formula, symmetry, system, theory, VBM depth below vacuum [eV]
BaTiO3, C2221, "(010) surface, ending in 2 O over Ba2Ti2O2, from the bulk band edges", DFT-r2SCAN, 5.0
CaCuCrS3, P21/m, "(001) surface, ending in S over S and Cr, from the bulk band edges", DFT-HSE06, 5.6
tetragonal magnesium gallate(100) surface, "P4_122, tetragonal", "terminated by a half layer of Ga2O4 over MgGa3O4, from the bulk band edges", DFT-HSE06, 8.7
cubic ordered ZnTe0.25Se0.75(110) surface, "P-43m, cubic", "terminated by Zn2Se2 over Zn2TeSe, from the bulk band edges", DFT-HSE06, 6.0